Calculated properties

HfMo3Nb2 (P4/mmm), Sc incorporated on the Nb sublattice (ScNb), on 1 of 8 sublattice sites / r2SCAN / unit-cell edge length a 3.244 Å / c-axis lattice parameter 9.841 Å / average of the 8 shortest interatomic distances from the doping site 2.837 Å / relative change in mean atomic volume 0.678 %
BeCuGaSe3 (Cm) / HSE06 / formation energy per atom -0.71 eV per atom
(001) Pd12W surface (Im-3), film thickness 3.7 Å / PBEsol+DMFT / calculated energy gap 0.00 eV
MgLa2Y (P4mm) / SevenNet-0 (machine-learned potential) / elastic constant C44 4.48 GPa / Poisson's ratio from the Hill-averaged bulk and shear moduli 0.434 / speed of sound (longitudinal, polycrystalline) 2.740 km s⁻¹ / isotropic aggregate VS 0.938 km s⁻¹ / ΘD (elastic) 99.33 K
As2In4PSb (P-42m) / r2SCAN / unit-cell edge length a 6.175 Å / c-axis lattice parameter 6.165 Å
Ga2PdPt3Y2 (P3m1), neutral Ga self-interstitial (Ga_{i}), 32-site supercell, all Δμ = 0 relative to the elemental phases / r2SCAN+rVV10 (remark: doubtful: it includes the strain energy of another functional's geometry) / defect formation enthalpy ΔHf -0.06 eV
SiZr2 (I4/mcm), Pd incorporated on the Si sublattice (PdSi), on 1 of 8 sublattice sites / BEEF-vdW / density of states within about 0.4 eV of the Fermi energy 0.743 states/eV per atom
gamma-Mg2O4Si, Mo incorporated on the Mg sublattice (MoMg), on 1 of 16 sublattice sites / HSE06 / calculated width of the largest electronic gap close to EF 3.267 eV / calculated E_gap (HOMO-LUMO) 2.954 eV / M_tot per cell 2 μ_B / max. atomic spin moment ms 1.329 μ_B [experimental value: undoped Mg2O4Si (forsterite, Pnma): band gap 7.8 eV]
Cu4Ge4Ta5 (I4/m) / PBEsol / elastic constant C33 288.7 GPa / elastic constant C44 118.7 GPa / Poisson's ratio from the Hill-averaged bulk and shear moduli 0.297 / speed of sound (longitudinal, polycrystalline) 5.032 km s⁻¹ / isotropic aggregate VS 2.702 km s⁻¹ / ΘD (elastic) 367.3 K
(10-10) BaRh2Sn surface (P6_3/mmc), film thickness 11.8 Å / vdW-DF3-opt2 / calculated energy gap 0.00 eV
OZr2 (P-3m1) / r2SCAN / unit-cell edge length a 3.275 Å / c-axis lattice parameter 5.197 Å
GaSi3Y3 (Imm2) / PBEsol / formation energy per atom -0.83 eV per atom
ScZn3Zr, (010)-oriented slab, ~13 Å thick, indexed on the ordered crystal's axes / PBEsol+SOC / calculated energy gap 0.00 eV
(001) IrScY surface (Pnma), film thickness 8.6 Å / vdW-DF3-opt2 / density of states within about 0.2 eV of the Fermi energy 0.938 states/eV per atom
(11-20) AsBa2Pd6Si surface (R-3m), film thickness 10.0 Å / v2-sregTM / work function φ 3.84 eV
AsCu3S4 (P-43m), Pd incorporated on the Cu sublattice (PdCu), doped with 8.33% palladium / PBEsol+DMFT / maximum long-time d-shell magnetic moment in the paramagnetic phase 0.260 μ_B / max. d-shell μ_inst 0.827 μ_B
Pd5Sn (Cmmm), (100) surface, 8.0 Å film / PBEsol / surface formation energy 1.64 J/m²
Hf4N2SZn (P-6m2) / WC / density of states within about 0.4 eV of the Fermi energy 0.307 states/eV per atom
C2Hf4N5Ti3 (R3m), Bi incorporated on the Hf sublattice (BiHf) (site 2 of 4), doped with 25% bismuth / HSE06 / density of states within about 0.4 eV of the Fermi energy 0.206 states/eV per atom
PdPt2V (P4/mmm), neutral interstitial N atom (N_{i}), periodic cell with 32 atoms / r2SCAN / density of states within about 0.4 eV of the Fermi energy 0.878 states/eV per atom / spin polarization P close to the Fermi level 51.48 % / M_tot per cell 12.2 μ_B / max. atomic spin moment ms 1.724 μ_B
In2Mg5Sr (Immm), Sn incorporated on the In sublattice (SnIn), on 1 of 6 sublattice sites / optB86b-vdW (remark: doubtful: it includes the strain energy of another functional's geometry) / substitutional energy -0.46 eV
Ge2Hf2Pd (P4/mbm), As incorporated on the Ge sublattice (AsGe), on 1 of 12 sublattice sites / HSE06 / density of states within about 0.4 eV of the Fermi energy 0.295 states/eV per atom
In3Rh2Ti3 (P-62m), Ta incorporated on the Ti sublattice (TaTi), on 1 of 9 sublattice sites / r2SCAN / unit-cell edge length a 7.285 Å / c-axis lattice parameter 3.075 Å / average of the 12 shortest interatomic distances from the doping site 2.923 Å / relative change in mean atomic volume 0.401 %
CoSi4 (P3_121) / HISS / density of states within about 0.4 eV of the Fermi energy 0.165 states/eV per atom